Simulation summary

Task: estimate the r²SCAN+rVV10 result for BaSnP2Se8 in P-3.
Answer: hole effective mass mh* in the (001) plane 0.99 mₑ and hole effective mass along c 1.9 mₑ

Task: estimate the DFT-r2SCAN result for the magnesium rhodium germanide Mg2RhGe2 in C2/m.
Answer: G 31.9 GPa, Young's modulus 85.5 GPa, Poisson coefficient 0.34, mass density 5.55 g cm⁻³, bulk modulus 88.6 GPa and elastic anisotropy (universal index) 0.95

Q: What does r²SCAN+rVV10 give for Mg2InBi in P21/m?
A: The Vzz(In) is 10.7 ×10²¹ V/m², the electric field gradient asymmetry η at the indium nucleus is 0.16, the In NQCC (absolute value) is 199 MHz, the highest ν_NQR(In) is 33.1 MHz, the Vzz(Bi) is 41.8 ×10²¹ V/m² and the electric field gradient asymmetry η at the bismuth nucleus is 0.06.

Q: What does DFT-r2SCAN give for intermetallic WNi6Rh2 in C2/m?
A: The heat of formation is -0.04 eV/atom.

Task: estimate the DFT-HSE06 result for the lead osmium oxide Pb2OsO5 in Immm.
Answer: theoretical band gap 0.00 eV

Task: estimate the DFT-r2SCAN result for intermetallic Sr2ZnSn3 in P63/mmc.
Answer: plasma frequency 1.02 eV, Fermi velocity vF (rms) 4.06 ×10⁵ m/s, figure of merit ρ0λ 208 ×10⁻¹⁶ Ω m², lowest free-carrier plasma energy 1.01 eV, highest plasma frequency ωp in any direction 1.05 eV and ρλ product along the best axis 192 ×10⁻¹⁶ Ω m²

Task: estimate the DFT-r2SCAN result for Ba2SrSi6O12N2 in P-3.
Answer: ratio of bulk modulus to shear modulus 1.63, longitudinal sound velocity vL 6.07 km s⁻¹, transverse elastic wave velocity vt 3.52 km s⁻¹, average elastic wave velocity vm 3.91 km s⁻¹, Debye temperature (ΘD) 489 K and minimal lattice thermal conductivity (k_min) 1.3 W/(m K)

Task: estimate the r²SCAN+rVV10 result for Cs2Na2P2Se6 in C2/m.
Answer: hole effective mass along b 0.62 mₑ, hole eff. mass (a direction) 0.99 mₑ and effective hole mass along the ab-plane normal 17 mₑ

Q: What does r²SCAN+rVV10 give for HfSe4Br2Cl4 in P-1?
A: The effective mass of electrons (4° from the normal to the a–c plane) is 4.1 mₑ, the electron effective mass me* at 7° from c is 6.5 mₑ and the electron effective mass in a direction tilted 12 degrees from the a axis is 11 mₑ.

Q: What does r²SCAN+U+rVV10 give for C14H26CoO20S2 in P-1?
A: The oxygen 2p occupation number per atom is 4.9, the DOS-weighted average of E − E_VBM over occupied O 2p states is -4.42 eV, the sulfur 3p occupation number per atom is 1.5 and the DOS-weighted average of E − E_VBM over occupied S 3p states is -7.34 eV.

Q: What does DFT-r2SCAN give for the manganese nickel silicide MnNiSi in P21/m?
A: The density of states at the Fermi level is 0.25 per eV per atom.

Q: What does r²SCAN+U+rVV10 shifted to the HSE06 gap give for Fr2NaCrCl6 in Fm-3m?
A: The refractive index n (λ → ∞) is 1.79, the clamped-ion dielectric permittivity ε(∞) is 3.21, the 589 nm refractive index is 1.83, the Vd is 29, the direct absorption onset at α = 1 μm⁻¹ is 4.08 eV and the theoretical absorption onset relative to the band gap is 0.26 eV.

Q: What does DFT-r2SCAN give for NiGeSe in P21/c?
A: The average interband ε₂ between 800 and 2500 nm is 20.

Task: estimate the DFT-r2SCAN result for the calcium cerium yttrium nitride CaCeY2N4 in P2/m.
Answer: electron effective mass me* along the b direction 0.38 mₑ, effective electron mass at 2° to the [101] direction 0.40 mₑ and [10−1]-direction electron mass 2.0 mₑ

Q: What does DFT-r2SCAN give for MoPt2Ge2Si in Pmc21?
A: The interband imaginary permittivity ε″ at 3 eV is 18 and the interband imaginary permittivity ε″ at 5 eV is 14.

Task: estimate the DFT-r2SCAN result for intermetallic BaNiCuZn in R3m.
Answer: interband imaginary permittivity ε″ at 0.5 eV 86, interband imaginary permittivity ε″ at 0.75 eV 33, interband imaginary permittivity ε″ at 1 eV 20, interband imaginary permittivity ε″ at 1.25 eV 14, interband imaginary permittivity ε″ at 1.5 eV 17 and interband imaginary permittivity ε″ at 2 eV 13

Q: What does r²SCAN shifted to the HSE06 gap + spin-orbit coupling give for the barium scandium neptunium oxide BaScNpO6 in P-31c?
A: The direct absorption onset at α = 1 μm⁻¹ is 2.88 eV, the theoretical absorption onset relative to the band gap is 0.05 eV, the direct absorption onset at α = 10 μm⁻¹ is 3.97 eV, the direct optical absorption coefficient α at λ = 589 nm is 0.00 per μm and the photovoltaic efficiency limit of a 0.5 μm film from direct optical transitions is 5.4 %.

Q: What does DFT-r2SCAN give for K3Gd(PO4)2 in P21/m?
A: The pressure derivative of the band gap is 45.5 meV/GPa, the theoretical ∂Eg/∂(ln V) is -2.64 eV, the theoretical aV (lowest direct gap) is -2.75 eV, the volume dependence of the magnetic moment, ∂ln m/∂ln V is 0.00 and the bulk modulus is 57.9 GPa.

Task: estimate the DFT-r2SCAN result for Sc2RhPt in Fm-3m.
Answer: heat of formation -1.18 eV/atom

Q: What does DFT-HSE06 give for Mg(BF4)F in C2/c?
A: The theoretical band gap is 9.92 eV.

Q: What does r²SCAN+rVV10 give for C7H12N2O6 in P21?
A: The nearest-neighbour bond length d(H–O) is 0.98 Å, the nearest-neighbour bond length d(H–N) is 1.02 Å, the nearest-neighbour bond length d(C–H) is 1.09 Å and the nearest-neighbour bond length d(C–O) is 1.24 Å.

Q: What does r²SCAN+rVV10 give for MnGaAlSe4 in I-4?
A: The average volume per atom is 24.7 Å^3/atom.

Q: What does DFT-r2SCAN give for Sc3RuAu2 in P4/mmm?
A: The resistivity × MFP, worst axis is 12.3 ×10⁻¹⁶ Ω m².

Q: What does DFT-r2SCAN give for intermetallic ZrRh2 in P63/mmc?
A: The Vzz(Zr) is 0.83 ×10²¹ V/m², the electric field gradient asymmetry η at the zirconium nucleus is 0.00, the Zr NQCC (absolute value) is 3.53 MHz and the highest ν_NQR(Zr) is 1.06 MHz.

In experiments on IrAsSe (pyrite type, Pa-3), the density is 10.97 g/cm³ (298 K, X-ray density).
Task: estimate the DFT-r2SCAN result for IrAsSe in P213.
Answer: energy above the hull (EAH) 8 meV per atom, crystal binding energy relative to isolated atoms 4.78 eV/atom, mass density 10.79 g cm⁻³ and ΔHf (incl. SOC) -0.599 eV/atom

Q: What does DFT-r2SCAN give for ordered Zr0.5Ti1.5Mo in P4/mmm?
A: The Zr 4d projected DOS at the Fermi level (states/eV per Zr atom) is 1.64, the Ti 3d projected DOS at the Fermi level (states/eV per Ti atom) is 1.36 and the Mo 4d projected DOS at the Fermi level (states/eV per Mo atom) is 1.21.

Q: What does DFT-r2SCAN give for Cu5Te2Se2 in C2/m?
A: The Cu 3d projected DOS at the Fermi level (states/eV per Cu atom) is 0.39, the Te 5s projected DOS at the Fermi level (states/eV per Te atom) is 0.008, the Te 5p projected DOS at the Fermi level (states/eV per Te atom) is 0.87 and the Se 4p projected DOS at the Fermi level (states/eV per Se atom) is 0.89.

Q: What does r²SCAN+rVV10 give for Ba2SbTe5 in I4mm?
A: The DOS-weighted average of E − EF over occupied Te 5s states is -10.99 eV, the tellurium 5p occupation number per atom is 4.6 and the DOS-weighted average of E − EF over occupied Te 5p states is -2.49 eV.

Q: What does DFT-r2SCAN give for intermetallic YPd3Au2 in Cmmm?
A: The plasma frequency is 4.75 eV, the Fermi velocity vF (rms) is 7.22 ×10⁵ m/s, the figure of merit ρ0λ is 16.5 ×10⁻¹⁶ Ω m², the lowest free-carrier plasma energy is 3.59 eV, the highest plasma frequency ωp in any direction is 5.53 eV and the ρλ product along the best axis is 12.0 ×10⁻¹⁶ Ω m².

Task: estimate the r²SCAN+rVV10 result for C4H14O6P2Sn in P21/c.
Answer: me* (10° from a*) 1.2 mₑ, electron effective mass me* at 10° from c 1.8 mₑ and electron effective mass me* along the b direction 3.3 mₑ

Q: What does DFT-r2SCAN give for Sn-119 Mossbauer data on intermetallic Pt8Sn in I4/mmm?
A: The Sn isomer shift relative to CaSnO3 or SnO2 is 1.02 mm/s, the electric quadrupole splitting at the tin nucleus is -0.03 mm/s, the Vzz(Sn) is 0.39 ×10²¹ V/m² and the electric field gradient asymmetry η at the tin nucleus is 0.00.

Q: What does DFT-r2SCAN give for Y2NiPd in Pmc21?
A: The nearest-neighbour bond length d(Ni–Pd) is 2.72 Å, the nearest-neighbour bond length d(Y–Ni) is 2.88 Å and the nearest-neighbour bond length d(Y–Pd) is 2.91 Å.